Calculated properties

Task: estimate the DFT (r2SCAN) result for slip by 1/3[-12-10] on (10-10) in ZnO [P63mc] (between atomic planes 1.87 Å apart, with 2×10²⁰ free holes per cm³) (remark: not checked against measurements).
Answer: γus (normal relaxation only) 1151 mJ/m², position of the unstable stacking fault as a fraction of the slip vector (normal relaxation only) 0.5 and ideal shear strength (atoms relaxed only normal to the slip plane) 12.06 GPa

Task: estimate the LDA on r2SCAN geometries result for slip by [001] on (110) in CuBe [Pm-3m] (remark: not checked against measurements; the true top may lie between two points).
Answer: γus (normal and lateral relaxation) 755 mJ/m²

Task: estimate the LDA on r2SCAN geometries result for [100](001) slip in nickel disilicide (NiSi2) [Fm-3m] (interplanar spacing at the slip plane 1.31 Å, 3% compressive strain normal to the slip plane, work against the constant normal stress included) (remark: not checked against measurements).
Answer: γus (normal and lateral relaxation) 1604 mJ/m²

Q: What does HSE06 on r2SCAN geometries give for slip by 1/2[1-10] on (111) in PbSe [Fm-3m] (remark: not checked against measurements; the crystal is soft or unstable, so it depends on the cell's height)?
A: The γus (normal and lateral relaxation) is 289 mJ/m².

Task: estimate the PBEsol on r2SCAN geometries result for slip by 1/2[1-10] on (111) in InAs [F-43m] (in the shuffle set, with 2×10²⁰ free holes per cm³) (remark: not checked against measurements).
Answer: γus (normal and lateral relaxation) 660 mJ/m²

Task: estimate the PBEsol on r2SCAN geometries result for the γ-line for a rigid shift of 1/3[2-1-10] on the (0001) plane of silicon carbide (SiC) [P6_3mc] (4H polytype, shuffle set, n = 10×10²⁰ cm⁻³) (remark: not checked against measurements).
Answer: γus (normal relaxation only) 3530 mJ/m²

Task: estimate the RPBE on r2SCAN geometries result for the γ-line for a rigid shift of 1/6[11-2] on the (111) plane of lead (Pb) [Fm-3m] (second-layer slip adjacent to an intrinsic SF, as for deformation twinning) (remark: not checked against measurements).
Answer: unstable stacking fault energy γ_usf relative to the perfect crystal, relaxed only along the fault normal 74.4 mJ/m² and generalized stacking fault energy (GSFE) at the end of the slip path, referenced to the perfect crystal, relaxed only normal to the fault plane 47.3 mJ/m²

Q: What does HSE06 on r2SCAN geometries give for the γ-line for a rigid shift of 1/2[110] on the (001) plane of indium phosphide (InP) [F-43m] (interlayer distance across the slip plane: 1.48 Å) (remark: not checked against measurements)?
A: The γus (normal relaxation only) is 2054 mJ/m².

Q: What does RPBE on r2SCAN geometries give for the γ-line for a rigid shift of 1/6[11-2] on the (111) plane of platinum (Pt) [Fm-3m] (remark: not checked against measurements)?
A: The γus (normal relaxation only) is 285 mJ/m² and the γ-surface energy at the full slip vector, atoms relaxed only perpendicular to the slip plane is 280 mJ/m².

Task: estimate the PBEsol on r2SCAN geometries result for the γ-line for a rigid shift of 1/2[1-10] on the (111) plane of gallium antimonide (GaSb) [F-43m] (shuffle-type slip, 2×10²⁰ e⁻/cm³ of free carriers) (remark: not checked against measurements).
Answer: γus (normal relaxation only) 844 mJ/m²

Q: What does LDA on r2SCAN geometries give for the γ-line for a rigid shift of 1/6[11-2] on the (111) plane of aluminum (Al) [Fm-3m] (2% biaxial tensile strain in the plane) (remark: not checked against measurements)?
A: The γus (normal relaxation only) is 178 mJ/m² and the γ-surface energy at the full slip vector, atoms relaxed only perpendicular to the slip plane is 134 mJ/m².

Task: estimate the HSE06 on r2SCAN geometries result for the γ-line for a rigid shift of 1/6[11-2] on the (111) plane of silicon (Si) [Fd-3m] (glide set, εxx = εyy = −2% with z along the slip-plane normal) (remark: not checked against measurements).
Answer: γus (normal relaxation only) 2064 mJ/m² and γ-surface energy at the full slip vector, atoms relaxed only perpendicular to the slip plane 26.6 mJ/m²

Task: estimate the PBEsol on r2SCAN geometries result for the γ-line for a rigid shift of 1/2[1-10] on the (111) plane of carbon (C) [Fd-3m] (shuffle set, 2% biaxial compressive strain in the slip plane) (remark: not checked against measurements).
Answer: γus (normal relaxation only) 9854 mJ/m²

Task: estimate the RPBE on r2SCAN geometries result for slip by [100] on (001) in CoSi2 [Fm-3m] (between atomic planes 1.37 Å apart, under 3% tensile strain along the plane's normal, counting the work against that constant stress) (remark: not checked against measurements).
Answer: γus (normal relaxation only) 1466 mJ/m²

Q: What does PBEsol on r2SCAN geometries give for the γ-line for a rigid shift of 1/2[1-11] on the (110) plane of CuZn [Pm-3m] (remark: not checked against measurements)?
A: The γus (normal relaxation only) is 428 mJ/m² and the γ-surface energy at the full slip vector, atoms relaxed only perpendicular to the slip plane is 101 mJ/m².

Q: What does DFT (r2SCAN) give for [100](011) slip in indium (In) [I4/mmm] (remark: not checked against measurements)?
A: The γus (normal relaxation only) is 72.2 mJ/m², the position of the unstable stacking fault as a fraction of the slip vector (normal relaxation only) is 0.5 and the ideal shear strength (atoms relaxed only normal to the slip plane) is 0.68 GPa.